{"formula": "ordered AlP0.4As0.6", "sg": "No. 119", "case": "6 GPa", "xc": "DFT (PBEsol)", "static dielectric constant ε0": 11}
{"formula": "SnGe2Se6", "sg": "C2/c", "xc": "DFT (PBEsol)", "remark": "doubtful", "static dielectric constant ε0": 14}
{"formula": "ordered Rb0.8Cs0.2H", "sg": "No. 166", "xc": "r2SCAN meta-GGA", "static dielectric constant ε0": 8}
{"formula": "GaCd2NaO4", "sg": "No. 121", "xc": "DFT (PBEsol)", "remark": "doubtful", "static dielectric constant ε0": 9}
{"formula": "TlIrZrMg", "sg": "No. 216", "xc": "DFT (PBEsol)", "remark": "doubtful", "static dielectric constant ε0": 39}
{"formula": "SrBaRbO6Br", "sg": "No. 160", "xc": "DFT (PBEsol)", "remark": "doubtful", "static dielectric constant ε0": 11}
{"formula": "M'-YTaO4", "sg": "P2/c", "case": "-1% biaxial strain in the (100) plane", "xc": "DFT (PBEsol)", "static dielectric constant ε0": 16}
{"formula": "Ba2KSbO5", "sg": "No. 71", "xc": "r2SCAN meta-GGA", "static dielectric constant ε0": 17}